DFT results

When a complex of an interstitial O atom and a substitutional Pt atom in diamond cubic silicon (net spin 1 μB at charge +1 and 0 μB at charge 0) is calculated with r2SCAN (remark: one charge would lose its carrier to a band; such barriers missed their lab check, and real ones can be far lower), the Marcus capture barrier (electron capture at charge +1) is 1.45 eV, the classical capture barrier from the configuration-coordinate curves (hole capture at charge 0) is 0.03 eV and the Marcus capture barrier (hole capture at charge 0) is 0.03 eV.